According to HSE, scheelite-type barium tungsten oxide in I4₁/a, No. 88 (under biaxial strain of +1% in the (001) plane) has a theoretical direct gap E_g,dir of 6.352 eV. At the r²SCAN level, tetragonal ZnCd₂MgTe₄ in I4̄, No. 82 shows a theoretical direct gap E_g,dir of 1.729 eV.